First-principles data

[hybrid DFT (HSE06)] O vacancy with added NH near the interface of amorphous Al2O3 on bixbyite In2O3(001), within non-crystalline Al₂O₃, 0.1 Å from interface no. 1 (remark: one site in one model; this method missed its lab check): position of the +2/+1 defect level above the bixbyite In₂O₃ valence band maximum = 0.43 eV, position of the +1/0 defect level above the bixbyite In₂O₃ valence band maximum = 1.19 eV